Simulation summary

Within hybrid DFT (HSE06), Sn on Si's site in β-Si3N4 (P63/m) (charge -1, spin 1/2, about Cs symmetry, nucleus: N with 2 Si at 1.67 to 1.69 Å and 1 Sn at 2.05 Å, 2.05 Å from the atom with the most spin, mean of 2 alike) (remark: this charge is never the stable one) is found to have a ¹⁴N isotropic hyperfine coupling constant of 50.2 MHz, a dipolar hyperfine coupling T of ¹⁴N (A∥ = A_iso + 2T) of 5.69 MHz, a C_Q(¹⁴N) of -1.89 MHz, an asymmetry parameter of the electric-field-gradient (EFG) tensor of 0.02, a net spin within the atom's Voronoi cell of 0.124 electrons and a s-projected spin magnetization within the atom's PAW sphere of 0.017 electrons.
Fe on Ga's site next to a vacancy of N in wurtzite GaN (P63mc) (charge +3, spin 5/2, about C3v symmetry, nucleus: N with 4 Ga at 1.99 to 2.08 Å and 1 Fe at 2.33 Å, 2.33 Å from the atom with the most spin) was studied in hybrid DFT (HSE06), where its ¹⁴N isotropic hyperfine coupling constant equals 5.27 MHz, its dipolar hyperfine coupling T of ¹⁴N (A∥ = A_iso + 2T) equals 1.11 MHz, its C_Q(¹⁴N) equals 0.88 MHz, its asymmetry parameter of the electric-field-gradient (EFG) tensor equals 0.00, its net spin within the atom's Voronoi cell equals 0.119 electrons and its s-projected spin magnetization within the atom's PAW sphere equals 0.010 electrons.
Within DD-PBE0 on HSE06 geometries, a C interstitial in aluminum nitride (charge 0, spin 1, about Cs symmetry, nucleus: N with 1 C at 1.31 Å and 2 Al at 1.81 to 1.86 Å, 1.31 Å from the atom with the most spin) (remark: the ground state is unsure) is found to have a ¹⁴N isotropic hyperfine coupling constant of 7.51 MHz, a dipolar hyperfine coupling T of ¹⁴N (A∥ = A_iso + 2T) of 9.14 MHz, a C_Q(¹⁴N) of 1.29 MHz and a net spin within the atom's Voronoi cell of 0.648 electrons.
Within PBEsol on HSE06 geometries, a H interstitial in disilicon dinitride oxide (Cmc21, no. 36) (charge 0, spin 1/2, about Cs symmetry, nucleus: N with 3 Si at 1.72 to 1.73 Å, 2.92 Å from the atom with the most spin, mean of 2 alike) (remark: this charge is never the stable one) is found to have a ¹⁴N isotropic hyperfine coupling constant of 0.33 MHz, a dipolar hyperfine coupling T of ¹⁴N (A∥ = A_iso + 2T) of 0.49 MHz, a C_Q(¹⁴N) of -2.10 MHz and a net spin within the atom's Voronoi cell of 0.007 electrons.